DFT results

Compound, Space group, Theory, Magnetization M [μ_B/atom]
Ac2InAlO6, R-3, r2SCAN, 0.00